DFT results

r²SCANh predicts that ZnGa2GeN4 (P-42m) has a formation energy of -0.48 eV per atom.
r²SCAN+U predicts that Li2FeF4 (C2/m) has a formation energy of -2.80 eV per atom.
DFT-r2SCAN gives La2Ti2SiO9 (C2/m) a formation energy of -3.52 eV per atom.
DFT-r2SCAN gives Zr9Ti3Al4 (P-6m2) a formation energy of -0.27 eV per atom.